Simulation summary

formula & space group & case & theory & remark & result \\
\hline
clean Si(100)-p(2×2) surface with asymmetric dimers & - & surface Si atom (bonded to 3 Si, and to Cl of the adsorbate; 0.4 Å below the adsorbate-free surface's top heavy atom) beside intact adsorbed Si2Cl6, adsorbate coverage of 0.85 per nm² & r2SCAN+rVV10 & at best metastable, as a reacted form is lower & shortest Si–Si bond 2.35 Å; Si-Si bond length (max) 2.40 Å; Si–Cl bond length to the adsorbate 2.24 Å \\
Cu & Fm-3m & N adatom on the (111) surface, N adsorbed at a mid-terrace hcp site, coordinated to 3 terrace Cu atoms, on unreconstructed stepped (557) with 12.4 Å terraces and close-packed, square-microfacet A steps, one N every 7.6 Å along the step direction & PBEsol & not checked against measurements & energy relative to the most stable terrace site 0.11 eV \\
ferroelectric Pca2_1 ZrO2(001) film sandwiched between W(110) electrodes under short-circuit conditions & - & t = 4 cation planes, W (bcc) strained to film, abrupt, single-domain, P relative to Fm-3m fluorite & r2SCAN+rVV10 & not checked against measurements; rough, as the film has no bulk-like middle & polarisation perpendicular to the film for its central atomic structure at E = 0, relative to Fm-3m fluorite 58.8 μC cm⁻²; out-of-plane strain ε_33 at the film's midplane (reference: bulk at the same in-plane lattice) -1.0 % \\
amorphous gallium zinc oxide with an atomic Ga:Zn ratio of 1:5 & - & O atom (bonded to 5 Zn at 2.02 to 2.30 Å), pristine, quenched model 1 & r2SCAN & such values missed their lab check; a learned potential made the glass & nuclear quadrupole coupling constant C_Q of ¹⁷O -1.69 MHz; electric-field-gradient (EFG) asymmetry η 0.76 \\